| Compound | Symmetry | Case | Theory | Remark | Result |
|---|---|---|---|---|---|
| (010) MnBiS2Cl surface | Pnma | 3.8 Å thick | DFT-PBEsol | not the ground state | maximum spin magnetic moment on a single atom 4.213 Bohr magnetons |
| stannite CuZn2InS4 | - | - | DFT-HSE06 | - | theoretical maximum gap around the Fermi energy 2.060 eV; theoretical electronic gap between occupied and empty levels 2.060 eV |
| (10-10) LiRhSe2 surface | P-3m1 | 9.8 Å thick | DFT-r2SCAN | - | vacuum work function 5.30 eV |
| Al6AsSb5 | Cm | neutral As antisite on the Al site (site 5 of 6), 48-atom host supercell, chemical potentials taken from the elemental phases | r2SCAN+D4 | - | formation energy 1.76 eV |
| (110) ScIrGa2 surface | Cmcm | 3.8 Å thick | r2SCAN+rVV10 | - | surface energy γ 1.87 J/m2 |
| (100) CaMg5Ag2 surface | Immm | 5.4 Å thick | AM05 | doubtful | DOS near EF (about ±0.2 eV) 0.479 states/eV per atom |
| Cd3ZnS3Se | Cm | - | r2SCAN+D3(BJ) | doubtful: it includes the strain energy of another functional's geometry | E_form -0.83 eV per atom |
| CaMgP2Se6 | - | neutral Mg antisite on the Se site in a sheet, 30-atom host supercell, chemical potentials taken from the elemental phases | DFT-HSE06 | doubtful: it includes the strain energy of another functional's geometry | formation energy 2.01 eV |
| Ti2MoPd | Fm-3m | neutral Mo antisite on the Pd site, 32-atom host supercell, chemical potentials taken from the elemental phases | DFT-HSE06 | doubtful: it includes the strain energy of another functional's geometry | formation energy 1.55 eV |
| NaAgCl6 | P-1 | Br atom occupying a Cl lattice site (3-fold site), 1 of 24 replaced | rVV10 | - | substitution energy 0.16 eV |
| (11-20) RaWF6 surface | R-3m | 7.6 Å thick | r2SCAN+SOC | - | surface energy γ 0.24 J/m2 |
| ordered Zr0.625Ti0.375N | Cmm2 | neutral vacancy on the N sublattice (site 2 of 4), supercell of 32 atoms | DFT-r2SCAN | - | DOS near EF (about ±0.4 eV) 0.377 states/eV per atom |
| CaLaPdCu | F-43m | Ba substituting for La, 1 in 8 | r2SCAN+SOC | - | DOS near EF (about ±0.4 eV) 0.609 states/eV per atom |
| KHgC3N3S3 | P21/m | Ge substituting for C (site 3 of 3), 1 in 12 | r2SCANh | - | theoretical maximum gap around the Fermi energy 2.312 eV; theoretical electronic gap between occupied and empty levels 2.312 eV |
| MgAl2Se4 | R-3m | nanosheet, layer count 2 | MACE-MPA-0+D3(BJ) (machine-learned potential) | - | cleaving energy 0.30 J/m2 |
| (010) Sr6S5Se surface | C2/m | 19.1 Å thick | DFT-r2SCAN | - | surface energy γ 0.94 J/m2 |
| PtAg | - | (110) film, about 8 Å thick ({100} on the underlying cubic axes), with Au for the outermost Ag | DFT-r2SCAN | - | DOS near EF (about ±0.2 eV) 0.679 states/eV per atom |
| Ba3LaFe2O9 | P-3m1 | neutral La antisite on the Ba site (12-fold site), supercell of 30 atoms | N12 | doubtful: the average over energy may be far from the value at the Fermi level itself, and can even change the other way | DOS near EF (about ±0.4 eV) 0.360 states/eV per atom |
| Mg2SiO4 | P-3m1 | Na atom occupying a Mg lattice site (site 1 of 2), 1 of 12 replaced | DD-r2SCANH | - | theoretical electronic gap between occupied and empty levels 0.000 eV; total magnetic moment per cell 1 Bohr magnetons; maximum spin magnetic moment on a single atom 0.065 Bohr magnetons |
| W2VSnS8 | Cm | Ta atom occupying a W lattice site (site 1 of 2), 1 of 4 replaced | DFT-HSE06 | - | DOS near EF (about ±0.4 eV) 0.190 states/eV per atom; spin polarization ratio near the Fermi energy -34.93 %; total magnetic moment per cell 3.231 Bohr magnetons; maximum spin magnetic moment on a single atom 1.539 Bohr magnetons |
| AuO | P21/c | N atom occupying an O lattice site, 1 of 16 replaced | PBEsol+SOC | doubtful: the moment doesn't fit the electron count, so bands are partly filled on this k-mesh | total magnetic moment per cell 0.876 Bohr magnetons; maximum spin magnetic moment on a single atom 0.420 Bohr magnetons; highest atom-resolved orbital moment mL in absolute value 0.052 Bohr magnetons |
| (11-20) RuCo2Ag surface | P3m1 | 6.6 Å thick | DFT (LDA) | - | theoretical band gap Eg 0.00 eV |
| InAl5P2As4 | Pm | Pb atom occupying an In lattice site, 1 of 4 replaced | DFT-HSE06 | - | theoretical maximum gap around the Fermi energy 1.207 eV; theoretical electronic gap between occupied and empty levels 0.000 eV |
| (11-20) Zr2InN surface | R-3m | 8.1 Å thick | DFT-PBEsol | - | vacuum work function 3.44 eV |
| (100) YFe4As2 surface | P42/mnm | 3.6 Å thick | DFT-r2SCAN | - | DOS near EF (about ±0.2 eV) 0.799 states/eV per atom; spin polarization ratio near the Fermi energy -38.24 %; maximum spin magnetic moment on a single atom 2.942 Bohr magnetons |
| ScPS4 | P-1 | - | rVV10 | - | hole effective mass (harmonic mean over directions) 1.190 m_0 |
| (10-10) ordered Sn0.25Si0.25Ge0.5 surface | P-3m1 | 7.1 Å film with H-terminated surfaces | r2SCAN+SOC | - | electron affinity (EA) 3.73 eV |
| Er4Co4BC3 | Fmmm | - | MACE-MPA-0 (machine-learned potential) | - | E_form -0.32 eV per atom |
| Fe2B | I4/mcm | Ti substituting for Fe, 1 in 16 | SOGGA | - | DOS near EF (about ±0.4 eV) 0.859 states/eV per atom; spin polarization ratio near the Fermi energy -9.28 %; total magnetic moment per cell 22.88 Bohr magnetons; maximum spin magnetic moment on a single atom 1.842 Bohr magnetons |
| β-CoSO4 | - | neutral Co antisite on the S site, 48-atom host supercell, chemical potentials taken from the elemental phases | r2SCAN+rVV10 | not the ground state; doubtful: it includes the strain energy of another functional's geometry | formation energy 4.42 eV |
| Zr3TiIn3Se8 | R-3m | neutral Ne interstitial, supercell of 30 atoms | DFT-r2SCAN | - | DOS near EF (about ±0.4 eV) 0.565 states/eV per atom |
| InGaAsSb | P2221 | neutral O interstitial, 32-atom cell, from the pure elements | SevenNet-0+D3(BJ) (machine-learned potential) | - | formation energy -1.28 eV |